With HSE06, we obtain for a (001)-oriented surface of Li<sub>2</sub>O (lithia) (space group P4<sub>2</sub>/mnm, tetragonal) (4.6 Å thick film) a calculated E<sub>g</sub>^dir of 4.093 eV. With optB86b-vdW+U, we obtain for Ti6C3SO (space group C2) an electronic DOS in a window of about ±0.4 eV centered on the Fermi energy of 0.435 states/eV per atom. Calculations on Rb<sub>2</sub>TlP (space group Amm2, orthorhombic) with MACE-MPA-0+D3(BJ) (machine-learned potential) yield a bulk elastic modulus of 22 GPa. Calculations on the (001) surface of CaRu4Sn6 (space group I-42m) (9.8 Å film) with LDA (remark: doubtful: it includes the strain energy of another functional's geometry) yield a γ<sub>surf</sub> of 1.7 J/m2. Calculations on Hg<sub>3</sub>Se<sub>2</sub>Te (space group Cc, monoclinic) with r2SCAN yield a lattice parameter a of 7.726 Å, a b-axis length of 13.40 Å, a cell parameter along the c axis of 7.727 Å, a crystallographic density D<sub>x</sub> of 7.811 g/cc, an avg. NN distance r<sub>NN</sub> of 2.702 Å and a conventional unit cell angle β of 109.4 °. With r2SCAN, we obtain for an antimony dopant on a magnesium site in antifluorite magnesium germanide (substituted fraction x = 1/32) a lattice parameter a of 6.393 Å, a mean distance between the dopant and its 4 nearest neighbours of 2.883 Å and a change in cell volume per atom of 1.224 %. Calculations on a film with its surfaces parallel to the (001) planes of RhAsTe (approximately 12 Å thick, with Bi on the outermost As sites) with HSE06 yield an ionization energy of 4.7 eV. Calculations on Ti<sub>5</sub>V<sub>3</sub>C<sub>2</sub>N<sub>2</sub> (space group Cm, monoclinic) with PET-OMat-S (machine-learned potential) (remark: without LO-TO splitting) yield an ω<sub>max</sub>(Γ) of 722 cm^-1. With HISS, we obtain for a (100)-oriented surface of TaPd<sub>3</sub> (space group Pmmn, orthorhombic) (6.8 Å thick film) an electronic DOS in a window of about ±0.2 eV centered on the Fermi energy of 0.291 states/eV per atom. With v2-sregTM, we obtain for WMo<sub>2</sub>VTe<sub>8</sub> (space group P1, triclinic) an electronic DOS in a window of about ±0.4 eV centered on the Fermi energy of 0.392 states/eV per atom, a near-E<sub>F</sub> spin polarization of -10.61 % and a largest on-site spin moment of 0.812 Bohr magnetons. With PBEsol, we obtain for NbWMo<sub>2</sub> (space group F-43m, cubic) a lowest zone-centre optic mode frequency (negative when imaginary) of 187.4 cm^-1. With HSE06, we obtain for AuAgCu<sub>2</sub> (space group Pmmm, orthorhombic) a calculated electronic band gap of 0.0 eV. With HSE12s, we obtain for a film with its surfaces parallel to the (110) planes of RuNi<sub>2</sub>Cu<sub>2</sub>Al<sub>5</sub> (thickness t ≈ 8 Å (ordered-cell indices), Pt substitution at the outermost Al sites) a WF of 4.9 eV. With HSE06, we obtain for a lanthanum dopant on a barium site in BaPtBi (space group P-6m2, hexagonal) (substituted fraction x = 1/8) (remark: doubtful) an electronic DOS in a window of about ±0.4 eV centered on the Fermi energy of 0.475 states/eV per atom. Calculations on a hafnium dopant on a tantalum site in 1:2 ordered perovskite barium magnesium tantalate (substituted fraction x = 1/6) with MVS yield a total spin magnetic moment of the cell of 0.998 Bohr magnetons and a largest on-site spin moment of 0.110 Bohr magnetons. With PBEsol, we obtain for MgTiZn (space group P4/nmm) an electronic DOS in a window of about ±0.4 eV centered on the Fermi energy of 0.745 states/eV per atom.